Simulation summary

r²SCAN run on Al4As2NSb (space group I-42m), under an applied pressure of 0.5 GPa finished: length of lattice vector a = 5.492 Å, unit-cell parameter c = 10.59 Å, crystal density = 4.092 g/cc, ⟨dNN⟩ = 2.162 Å, average distance from the Al site to the atoms in its nearest-neighbour shell = 1.949 Å